ErSeI (Pmmn) | rVV10 (remark: not the ground state) | longest distance from I to its first shell of neighbours 3.052 Å
N6Zn (C2, no. 5), +1.6% (010) biaxial strain | r2SCAN meta-GGA | hole mass (harmonic mean over directions) 1.763 m_e | energy relative to the unstrained cell 0.237 meV/atom | mean in-plane stress, positive in tension 0.522 GPa
ordered PbCd0.5Zn0.5Se2 (Pm, no. 6), under 2 GPa pressure | DSH | calculated smallest direct gap 2.569 eV
FeRhSi2Sr2 (P-4m2, no. 115) | GGA-PBEsol | calculated band gap 0.00 eV
Cd5LaSr4 (P4/mmm, no. 123) | GGA-PBEsol | energy of formation -0.31 eV per atom
ordered Ga0.75Al0.125In0.125As0.875Sb0.125 (Cm, no. 8), -0.5% axial strain in the [001] direction | r2SCAN meta-GGA | hole mass (harmonic mean over directions) 0.141 m_e | energy relative to the unstrained cell 0.231 meV/atom | uniaxial stress, positive in tension -0.555 GPa
Hf4V5 (I4/mmm, no. 139) | PET-OMat-S (machine-learned potential) | energy of formation 0.15 eV per atom
CaK2I4 (C2/m), on the lattice of CaTl2I4 | WC (remark: doubtful) | mean electron mass 0.70 electron masses